Calculated properties

monoclinic As2Se3 (space group P21/c, #14), Li_As, 4e site, 3-fold Se coordination, ⟨d⟩ = 2.42 Å by r2SCAN+rVV10 => Bader charge on Li for defect charge state q = +2 0.90 e, Bader charge on Li for defect charge state q = 0 0.90 e, Bader charge on Li for defect charge state q = -2 0.88 e
Aurivillius-phase SrBi2Ta2O9 (space group Cmc21, #36), Li_Bi by r²SCAN => Bader charge on Li for defect charge state q = +3 0.92 e, Bader charge on Li for defect charge state q = +2 0.91 e, Bader charge on Li for defect charge state q = -2 0.92 e
MgZnSe2 (space group P-4m2), Li on Zn's site, an ordered alloy by r2SCAN+rVV10 => Bader charge on Li for defect charge state q = -1 0.88 e